When tellurium substituting for arsenic (site 2 of 2) in Al3As4In2Sb in I-4m2, No. 119 (1 in every 12 substituted) is calculated with DFT-r2SCAN, the substitution energy is 1.20 eV.
We ran DFT-HSE06 on O substituting for N (site 3 of 6) in Hf2Zr2N3 in Cm (1 in 18) and found that its substitution energy is -1.48 eV.
When gallium substituting for silicon (site 8 of 8) in Hf3Si8Ti3W2 in Pm, No. 6 (1 in every 16 substituted) is calculated with DFT-HSE06, the substitution energy is 0.02 eV.
When copper substituting for tin in Sb2SnTe4 in R-3m, No. 166 (1 in every 4 substituted) is calculated with DFT-HSE06 (remark: doubtful: it includes the strain energy of another functional's geometry), the substitution energy is 0.81 eV.
When zinc substituting for aluminum (5-fold site) in Al2CoCu3Ti2 in Pm, No. 6 (1 in every 8 substituted) is calculated with DFT-PBEsol, the substitution energy is 0.58 eV.
When zinc substituting for gallium in Ga2In9Mg in P4/mmm, No. 123 (1 in every 4 substituted) is calculated with DFT (LDA) (remark: doubtful: it includes the strain energy of another functional's geometry), the substitution energy is 0.28 eV.
We ran r2SCAN+SOC on tin substituting for germanium in GeTa in P2_13, No. 198 (1 in every 16 substituted) (remark: doubtful: it includes the strain energy of another functional's geometry) and found that its substitution energy is 0.98 eV.
We ran DFT-HSE06 on germanium substituting for gallium in Al3As2GaP2 in Cmm2, No. 35 (1 in every 4 substituted) (remark: doubtful: it includes the strain energy of another functional's geometry) and found that its substitution energy is 1.90 eV.
When sulfur substituting for oxygen (site 2 of 3) in O5Ru2 in C2/c, No. 15 (1 in every 20 substituted) is calculated with DFT-r2SCAN, the substitution energy is 1.26 eV.
When antimony substituting for palladium (site 2 of 2) in Ni3Ti-type Pd3Ti (1 in every 36 substituted) is calculated with rMS-RPBEl (remark: doubtful: it includes the strain energy of another functional's geometry), the substitution energy is 1.27 eV.
When lead substituting for lithium (6-fold site) in CoF6Li2Mg in R3, No. 146 (1 in every 8 substituted) is calculated with r2SCAN+rVV10, the substitution energy is 4.95 eV.
We ran DFT-HSE06 on yttrium substituting for scandium in CaCuS3Sc in Cmcm, No. 63 (1 in every 6 substituted) and found that its substitution energy is -0.49 eV.
We ran optPBE-vdW on Mn substituting for Ge (6-fold site) in Ge3N4 in I41/amd (1 in 12) (remark: doubtful: it includes the strain energy of another functional's geometry) and found that its substitution energy is -0.91 eV.
We ran DFT-r2SCAN on Lu substituting for Sn in Ti2Sn in P63/mmc (1 in 12) and found that its substitution energy is 2.32 eV.
When gold substituting for palladium (site 1 of 3) in Ge2Ni2Pd4Si in Amm2, No. 38 (1 in every 16 substituted) is calculated with DFT-HSE06, the substitution energy is 1.19 eV.
When niobium substituting for protactinium in fluorite O2Pa (1 in every 8 substituted) is calculated with PET-OMat-S (machine-learned potential), the substitution energy is 4.41 eV.
We ran DFT-PBEsol on bismuth substituting for silicon (site 5 of 6) in Si8Ti3V in C2, No. 5 (1 in every 24 substituted) and found that its substitution energy is 3.24 eV.
We ran DFT-HSE06 on gallium substituting for lead (site 2 of 2) in O4Pb3 in Pbam, No. 55 (1 in every 12 substituted) (remark: doubtful: it includes the strain energy of another functional's geometry) and found that its substitution energy is -0.36 eV.
When molybdenum substituting for indium in h-InO3Y (1 in every 6 substituted) is calculated with DFT-r2SCAN, the substitution energy is 1.38 eV.
When Ni substituting for Fe in FeAl6 in Cmcm (1 in 4) is calculated with PET-OMat-S (machine-learned potential), the substitution energy is 0.18 eV.
We ran DFT (LDA) on germanium substituting for oxygen (4-fold site) in orthorhombic perovskite GaO3Y (1 in every 24 substituted) (remark: doubtful: it includes the strain energy of another functional's geometry) and found that its substitution energy is 10.32 eV.
When arsenic substituting for tellurium in a sheet of ordered HfS1.5Te0.5 (1 in every 6 substituted) is calculated with DFT-PBEsol, the substitution energy is 1.06 eV.
We ran DFT (LDA) on tin substituting for antimony (site 3 of 6) in Ga2InSb3 in P3m1, No. 156 (1 in every 18 substituted) and found that its substitution energy is 0.50 eV.
When barium substituting for strontium (site 1 of 2) in Sb5Sr8Te in I-4, No. 82 (1 in every 16 substituted) is calculated with PET-OMat-S (machine-learned potential), the substitution energy is 0.06 eV.